Calculated properties

Q: What does r²SCAN give for a TaSi2/diamond(111) stack?
A: The interface energy is 3.02 J/m².

Q: What does r2SCAN with HSE06 band edges give for largely disordered Sc3Ru deposited on Al2O3 (remark: a learned potential made the glass; doubtful)?
A: The hole barrier is 5.02 eV.

Task: estimate the r²SCAN result for B in place of Si at the interface of SiO2 on Si(001), graded model (0.42×10¹⁴ per cm²) (remark: a nearly equal site gives another shift; includes band bending; an idealized interface; this method failed its lab check).
Answer: potential step from the dopant (rise of SiO2's bands against Si's) 0.36 eV

Task: estimate the r2SCAN with HSE06 band edges result for a LaSi2/Ge(110) stack.
Answer: electron barrier 0.66 eV and hole barrier 0.00 eV